Simulation summary

Compound & Symmetry & Case & Method & Atomic volume [Å³ per atom] \\
\hline
monoclinic tungsten diarsenide & C2/m & +1.2% biaxial strain in the (010) plane & PET-OMat-S (machine-learned potential) & 17.6 \\
trigonal TiN$_{2}$O$_{6}$F$_{2}$ & P$\bar{3}$ & - & HSE06+D3 & 11.2 \\